When the NiPS (100) surface [P2₁/c, #14] (d_slab = 11.0 Å) is calculated with r²SCAN+rVV10, the density of states within about 0.2 eV of the Fermi level is 0.639 states/eV per atom.

We ran r2SCAN on the Pd₄CoFe (110) surface [P4/mmm, #123] (d_slab = 7.6 Å) and found that its density of states within about 0.2 eV of the Fermi level is 0.780 states/eV per atom, its spin polarisation near the Fermi level is -67.74 % and its largest spin moment on one atom is 3.425 μB.

When the (10-10) surface of Co5Al [P-62m] (7.4 Å film) is calculated with r2SCAN, the density of states within about 0.2 eV of the Fermi level is 0.786 states/eV per atom, the spin polarisation near the Fermi level is -62.77 % and the largest spin moment on one atom is 1.953 μB.

When Ca2MnBiO6 [C2/m] is calculated with PBEsol (remark: not the ground state), the density of states within about 0.2 eV of the Fermi level is 0.315 states/eV per atom, the spin polarisation near the Fermi level is 30.17 %, the shear modulus (Hill average) is 31.91 GPa, the Young's modulus (Hill average) is 89.09 GPa, the largest spin moment on one atom is 2.421 μB and the Poisson's ratio (Hill average) is 0.396.

When the Bi₂SnAu (100) surface [Pmmn, #59] (d_slab = 5.9 Å) is calculated with mBEEF (remark: doubtful), the density of states within about 0.2 eV of the Fermi level is 0.525 states/eV per atom.

We ran MS-PBEl on the W₄Ti (110) surface [I4/m, #87] (d_slab = 14.9 Å) and found that its density of states within about 0.2 eV of the Fermi level is 0.748 states/eV per atom.

When the (001) surface of Au6In3Sb2 [P21/c] (4.9 Å film) is calculated with PBEsol (remark: doubtful: the cells may differ in a second way, such as a distortion that only some of them made, so their differences needn't come from the stated change), the density of states within about 0.2 eV of the Fermi level is 0.294 states/eV per atom.

We ran WC on the MnMo₂V₆ (010) surface [C2/m, #12] (d_slab = 6.4 Å) and found that its density of states within about 0.2 eV of the Fermi level is 1.256 states/eV per atom.

When the GaRuU (10-10) surface [P-62m, #189] (d_slab = 17.4 Å) is calculated with LDA, the density of states within about 0.2 eV of the Fermi level is 1.900 states/eV per atom, the spin polarisation near the Fermi level is 49.41 % and the largest spin moment on one atom is 1.311 μB.

We ran HSE06 on the Cr₅Mo₄ (110) surface [I4/mmm, #139] (d_slab = 6.3 Å) and found that its density of states within about 0.2 eV of the Fermi level is 0.780 states/eV per atom.

When the (001) surface of In3Te [Pnma] (9.7 Å film) is calculated with WC (remark: doubtful), the density of states within about 0.2 eV of the Fermi level is 0.396 states/eV per atom.

We ran r2SCAN on the (100) surface of TaNb2Al9 [C2/m] (8.5 Å film) and found that its density of states within about 0.2 eV of the Fermi level is 0.740 states/eV per atom.

We ran PBEsol on MoTiN [P4/nmm, #129] and found that its density of states within about 0.2 eV of the Fermi level is 0.609 states/eV per atom, its shear modulus (Hill average) is 125.8 GPa, its Young's modulus (Hill average) is 325.5 GPa, its elastic constant C11 is 437.1 GPa, its elastic constant C12 is 116.7 GPa and its elastic constant C13 is 201.0 GPa.

When the (100) surface of Fe2B [I4/mcm] (5.0 Å film) is calculated with PBEsol, the density of states within about 0.2 eV of the Fermi level is 0.975 states/eV per atom, the spin polarisation near the Fermi level is -38.25 % and the largest spin moment on one atom is 2.411 μB.

We ran rev-vdW-DF2 on the ordered MoGe₀.₅Si₁.₅ (110) surface [P4mm, #99] (d_slab = 6.8 Å) and found that its density of states within about 0.2 eV of the Fermi level is 0.705 states/eV per atom.

When InSr₃O [P6₃/mmc, #194] is calculated with r2SCAN, the density of states within about 0.2 eV of the Fermi level is 0.745 states/eV per atom.

We ran HSE06 on a film, in (100) orientation, of Ni₂PtTi₂ (roughly 10 angstroms thick, using the ordered phase's crystallographic axes, outermost nickel atoms replaced by palladium) and found that its density of states within about 0.2 eV of the Fermi level is 0.387 states/eV per atom.

We ran LDA on the Cr₆ScGe₆ (10-11) surface [P6/mmm, #191] (d_slab = 3.8 Å) (remark: doubtful: the cells may be in different spin or electronic states, so their differences needn't come from the stated change) and found that its density of states within about 0.2 eV of the Fermi level is 0.576 states/eV per atom.

We ran PBEsol on the Au₃Sb₂ (010) surface [Pbam, #55] (d_slab = 8.4 Å) and found that its density of states within about 0.2 eV of the Fermi level is 0.460 states/eV per atom.

We ran AM05 on the Au₄Ni (110) surface [I4/m, #87] (d_slab = 8.9 Å) and found that its density of states within about 0.2 eV of the Fermi level is 0.602 states/eV per atom.

When the AuY₂Mg (110) surface [P4/mmm, #123] (d_slab = 12.9 Å) is calculated with r²SCAN+D3(BJ)-ATM, the density of states within about 0.2 eV of the Fermi level is 0.874 states/eV per atom.

We ran HSE06 on the Sn₃ScMg₂ (010) surface [Cmmm, #65] (d_slab = 7.1 Å) and found that its density of states within about 0.2 eV of the Fermi level is 0.294 states/eV per atom.

When the CuRhTi (110) surface [I4mm, #107] (d_slab = 4.4 Å) is calculated with vdW-DF3-opt2, the density of states within about 0.2 eV of the Fermi level is 0.985 states/eV per atom.

We ran r2SCAN on the Ga₂Zn₂Ca₂Ba (11-20) surface [R-3m, #166] (d_slab = 9.1 Å) and found that its density of states within about 0.2 eV of the Fermi level is 0.423 states/eV per atom.